cubic Na₄Cd₄AsP₃ (P4̄3m, No. 215) by PET-MAD-S 1.6 (machine-learned potential) → VRH shear modulus G 29.69 GPa, isotropic Young's modulus in the Voigt–Reuss–Hill (VRH) scheme 73.71 GPa, ω_max(Γ) of the simulation cell 274.4 cm-1, mixing energy relative to NaCdAs and NaCdP in the F4̄3m structure 1.737 meV/atom, ν (Hill average) 0.241, polycrystalline P-wave velocity 4.409 km/s
trirutile-type nickel antimonate by PET-OMat-S (machine-learned potential) → VRH shear modulus G 77.45 GPa, isotropic Young's modulus in the Voigt–Reuss–Hill (VRH) scheme 202.0 GPa, C11 202.9 GPa, C12 161.4 GPa, C13 118.2 GPa, C33 371.2 GPa